Computed values

Ba3Ge2B6O16 [P-1] by HSE06 → calculated Eg 6.30 eV
FeNb8 [I4/mmm] by r²SCAN (remark: the magnetic order is undecided) → net magnetization 0.05 μB/atom